Calculated properties

* α-cristobalite SiO2(101) with 4.9 single silanols per nm², reaction O-Co(iPr-amd)* + H2 → O-CoH* + HiPr-amd (co-reactant's ligand exchange; following O-H* + Co(iPr-amd)2 → O-Co(iPr-amd)* + HiPr-amd; the grafted Co is bonded to one O and one OH of the surface; iPr-amd = N,N'-diisopropylacetamidinato), 1.63 nm² cell: ωB97M-V//r2SCAN+rVV10 (remark: not checked against measurements; the reference surface isn't in its lowest form; the reference surface relaxed to a lower form) adsorption energy before reaction (negative if bound) -0.08 eV, reaction energy with both reactants and products at infinite separation 1.63 eV, reaction energy at the most stable site found, from separated reactants to separated products 1.48 eV, E(adsorbed products) − E(separated reactants), before desorption -0.18 eV, desorption energy of the gaseous product 1.81 eV